Computed values

r2SCAN run on glassy Ga2O3, Ga atom (neighbours O at 1.87, 1.87, 1.89 and 2.02 Å; nearest metal Ga at 2.77 Å; 1.95 Å from the defect) at an O vacancy holding one H (charge 0; as H on metal; the missing O was bonded to 4 Ga; nearest metals Ga at 1.6 Å, Ga at 2.0 Å, Ga at 2.2 Å, Ga at 2.2 Å and Ga at 3.3 Å) (remark: a learned potential made the glass; it may ionize in a larger cell; this form is never the stable one in HSE06) finished: s-orbital spin population in the atom's PAW sphere = 0.045 electrons, p-orbital spin population in the atom's PAW sphere = 0.044 electrons, l = 2 spin population in the atom's PAW augmentation sphere = 0.014 electrons
LAK on r2SCAN geometries run on amorphous InGaZnO4 of low density (4.75 g/cm³), Zn atom (neighbours O at 1.93, 1.94 and 2.02 Å; H at 1.78 and 1.80 Å; nearest metal Zn at 2.83 Å; 1.78 Å from the defect) at an O vacancy holding two H (charge +1; as two H on metals; the missing O was bonded to 1 In and 3 Zn; nearest metals Zn at 1.8 Å, In at 2.0 Å, Zn at 2.1 Å, Zn at 3.0 Å and Zn at 3.1 Å) (remark: a learned potential made the glass; the structure isn't a minimum in HSE06; this form is never the stable one in HSE06) finished: s-orbital spin population in the atom's PAW sphere = -0.013 electrons, p-orbital spin population in the atom's PAW sphere = -0.007 electrons, l = 2 spin population in the atom's PAW augmentation sphere = 0.083 electrons
r2SCAN run on amorphous Ga-Zn oxide (Ga:Zn = 1:1), H atom (neighbours Zn at 1.78 Å (which has 3 O), Zn at 1.80 Å (3 O); nearest O at 2.45 and 2.48 Å; H at 1.52 Å) at an O vacancy holding two H (charge +1; as two H on metals; the missing O was bonded to 2 Ga and 1 Zn; nearest metals Ga at 2.0 Å, Zn at 2.0 Å, Ga at 2.4 Å, Zn at 3.1 Å and Ga at 3.2 Å) (remark: a learned potential made the glass; the structure isn't a minimum in HSE06; this form is never the stable one in HSE06) finished: s-orbital spin population in the atom's PAW sphere = 0.118 electrons
r2SCAN run on amorphous In-Ga-Zn oxide (In:Ga:Zn = 1:3:6), O atom (neighbours Ga at 1.79 Å (which has 3 O), Zn at 1.91 Å (4 O), Zn at 1.94 Å (4 O); 3.23 Å from the defect) at an O vacancy (charge +1; the missing O was bonded to 1 Ga and 2 Zn; nearest metals Ga at 1.6 Å, Zn at 1.7 Å, Zn at 2.6 Å, Ga at 3.0 Å and Zn at 3.7 Å) (remark: a learned potential made the glass; this form is never the stable one in HSE06) finished: s-orbital spin population in the atom's PAW sphere = 0.003 electrons, p-orbital spin population in the atom's PAW sphere = 0.067 electrons